## Li2ScPaS4 (P2/m)
r²SCAN results
net magnetic moment μ: 0.00 μB/atom

## YSc2S (R3m)
r²SCAN results
net magnetic moment μ: 0.26 μB/atom

## VS2I2 (P-1)
r²SCAN+rVV10 results
net magnetic moment μ: 0.00 μB/atom

## Sc8RhCu2 (C2/m)
r²SCAN results
net magnetic moment μ: 0.00 μB/atom

## La2NpO6 (C2/m)
r²SCAN+U results
net magnetic moment μ: 0.11 μB/atom

## Zn2MnSe3 (Cc)
r²SCAN results
net magnetic moment μ: 0.00 μB/atom

## CsPuMo2O8 (P-3m1)
r²SCAN+U results
net magnetic moment μ: 0.42 μB/atom

## ZrTi2SnC (P4/mmm)
r²SCAN results
net magnetic moment μ: 0.00 μB/atom